{"formula": "freestanding ZrO2 membrane with (101) faces and 8 cation layers, derived from the polar oIII polymorph (Pca2_1)", "case": "polarization along c, H2O adsorbed on both sides, 4 per side per 37 Å² surface cell", "xc": "LDA on r2SCAN+rVV10 geometries", "remark": "not checked against measurements", "relative energy of the parent bulk polymorph, referenced to bulk monoclinic P21/c [meV per cation]": 40.1}
{"formula": "free-standing HfO2 slab (parent phase: tetragonal P42/nmc, orientation: (100), cation layers: 8)", "case": "indices for (a, b, c) = (3.6, 3.6, 5.2) Å, substitutional NH on O sites, 1 per 37 Å² on each side", "xc": "HSE06 on r2SCAN+rVV10 geometries", "remark": "not checked against measurements", "relative energy of the parent bulk polymorph, referenced to bulk monoclinic P21/c [meV per cation]": 154.7}
{"formula": "free-standing Hf0.5Zr0.5O2 slab (parent phase: tetragonal P42/nmc, orientation: (112), cation layers: 4)", "case": "3.6 x 3.6 x 5.2 Å reference cell for hkl, interleaved Hf and Zr planes, uncovered surfaces", "xc": "r2SCAN on r2SCAN+rVV10 geometries", "remark": "not checked against measurements", "relative energy of the parent bulk polymorph, referenced to bulk monoclinic P21/c [meV per cation]": 114.1}